When a surface Si atom (bonded to 3 Si, and to F of the adsorbate; 0.6 Å below the adsorbate-free surface's top heavy atom) beside intact adsorbed CH3F on bare (100)-oriented silicon surface with asymmetric dimers in a primitive (2×2) pattern (surface concentration Γ = 0.85 nm⁻²) is calculated with HSE06 ΔSCF on r2SCAN+rVV10 geometries, the Si 2p3/2 binding energy (referenced to the vacuum level of the adsorbate-free surface, calibrated to one measured line) is 105.33 eV and the ΔE<sub>B</sub>(Si 2p3/2) relative to the substrate line is 1.03 eV.
When a Si atom (in a molecule with no bond to the surface; bonded to 2 N and 2 C) of intact adsorbed SiMe2(NMe2)2 on hydroxylated α-cristobalite SiO<sub>2</sub>(101) (single silanols, 4.9 OH/nm²) (surface concentration Γ = 0.61 nm⁻²) is calculated with r2SCAN ΔSCF on r2SCAN+rVV10 geometries (remark: its lab check passed, but had no case like this), the Si 2p3/2 binding energy (referenced to the vacuum level of the adsorbate-free surface, calibrated to one measured line) is 106.47 eV, the ΔE<sub>B</sub>(Si 2p3/2) relative to the substrate line is -2.17 eV, the Si 2p3/2 BE shift from the substrate line (initial-state part only) is -1.75 eV and the ΔBE_final(Si 2p3/2) vs. substrate peak is -0.42 eV.